With r²SCAN, we obtain for ScMnN2 (C2/m) a gap slope with pressure of -29.9 meV/GPa, a theoretical gap slope with log volume of 6.01 eV, a theoretical least direct gap slope with log volume of 4.22 eV, a log moment slope with log volume of 0.47 and a hydrostatic bulk modulus of 201 GPa.
With r²SCAN, we obtain for RhIn2K3O6 (C2/m) a nearest neighbours (Rh–O) of 2.11 Å, a nearest neighbours (In–O) of 2.21 Å and a nearest neighbours (K–O) of 2.65 Å.
Calculations on SbS2 (P21) with r2SCAN+rVV10 yield a formation energy of -0.24 eV/atom.
Calculations on ZnY4Te3 (Cmmm) with r2SCAN+rVV10 yield a shear modulus of 33.8 GPa, a Young's modulus of 85.8 GPa, a Poisson ratio of 0.27, a density of 5.92 g/cm³, a hydrostatic bulk modulus of 61.9 GPa and a universal anisotropy index of 1.7.